Calculated properties

Formula, Symmetry, System, Functional, Result
ordered Al1.5Ga0.5SeSTe, P1, -, hybrid DFT (HSE06), formation enthalpy -0.86 eV atom⁻¹
ordered Mg0.25Hg0.25Zn0.5Te, P3m1, "neutral Vac_Te (next to 3 Hg and 1 Zn), 32-atom simulation cell", r²SCAN+D4, computed largest gap near EF 0.395 eV; computed energy separation between the highest filled and lowest empty states 0.395 eV
Mg2Pd4In3, P-3m1, -, DFT (r2SCAN), volume 17.5 Å³ per atom
Cd2HgTe3 (cadmium mercury telluride), Cmc21, -, r²SCAN+rVV10, volume 34.7 Å³ per atom
WSeTe, Pmmn, "Bi substituting for Se, 1 in 8", r²SCAN+rVV10, length of lattice vector a 3.433 Å; length of lattice vector b 13.99 Å; lattice constant c 5.936 Å; avg. dopant–NN distance (3 neighbors) 2.861 Å; relative change in volume per atom 1.635 %
MgAgSn, I4/mmm, "(110) surface, 4.5 Å film", r²SCAN+SOC, density of states within about 0.2 eV of the Fermi energy 0.254 states/eV per atom
Ga4Al2AsSb5, C2, -, MACE-MPA-0 (machine-learned potential), formation enthalpy -0.19 eV atom⁻¹
ordered Y3Ta0.5Nb0.5O7, C2, -, DFT (PBEsol), mean high-frequency relative permittivity 4.704; static refractive index n(0) averaged over directions 2.169